Calculated properties

ZrNi₄P₂ [P4₂/mnm, #136] was studied in r²SCAN (remark: without LO-TO splitting), where its maximum zone-center phonon frequency (no LO-TO splitting) equals 387 1/cm.
Within r²SCAN, LuBiO₄ [C2/c, #15] is found to have an ε_inf of 5.92, a phonon contribution to the static permittivity of 16.0, a refractive index n of 2.43, a birefringence δ of 0.184, an electronic zero-frequency reflectivity R(0) of 0.174 and an electronic part of the polarisability (α_el) of 11.3 Å³ per formula unit.